| compound | symmetry | system | theory | remark | energy relative to the Cm structure [meV/atom] |
|---|---|---|---|---|---|
| 3C-SiC | F-43m | - | MS2 | doubtful: it includes the strain energy of another functional's geometry | -933.0 |
| SiSn | P63mc | - | r²SCAN+rVV10 | - | 40.08 |
| orthorhombic LaYO3 | Pnma | optimized starting from the Pna2_1 phase | r²SCAN | - | -29.20 |
| MgZnO2 | P3m1 | - | MACE-MPA-0 (machine-learned potential) | - | 1.26 |
| BAlN2 | P3m1 | - | MACE-MPA-0 (machine-learned potential) | - | 32.85 |
| CuZr | R-3m | - | PBE | doubtful: it includes the strain energy of another functional's geometry | 298.1 |
| TiVO4 | Pmn21 | - | revTPSS | doubtful: it includes the strain energy of another functional's geometry | 20.00 |
| Zn2SSe | R3m | - | r²SCAN | doubtful: it includes the strain energy of another functional's geometry | 5.84 |
| ZnSiO3 | Pnma | - | r²SCAN | doubtful: it includes the strain energy of another functional's geometry | -75.61 |
| rutile-type SiO2 | - | - | MACE-MPA-0 (machine-learned potential) | - | 194.6 |
| InAlN2 | I-42d | - | PBE+D3 | doubtful: it includes the strain energy of another functional's geometry | -64.42 |
| SiGe | P63/mmc | - | MS2 | doubtful: it includes the strain energy of another functional's geometry | 415.8 |
| CuPt-ordered InGaAs2 | R3m | - | PBEsol | doubtful: it includes the strain energy of another functional's geometry | 14.55 |